Computed values

FeSi-type RuSi in P213 (temperature: 300, carriers: electrons, doping: 19) was studied in r2SCAN, where its polar phonon's effective energy equals 46 meV and its longitudinal modulus, as AMSET was given it equals 374 GPa.
trigonal Al1 Si1 W1 in P3$_2$12 was studied in r2SCAN, where its calculated band gap equals 0.00 eV.
Within r²SCAN+rVV10, monoclinic Br1 Nb1 Te4 in C2/c is found to have a volume of 30.7 Å³/atom.
Within r2SCAN, orthorhombic Bi4 Ca1 Ti3 in Fmmm is found to have a width of the hyperbolic range of photon energy of 0.03 eV, a chroma C* of 5, a lightness L* of 76, a redness a* of 4, a yellowness b* of 4 and a least plasma energy over polarisations of 0.58 eV.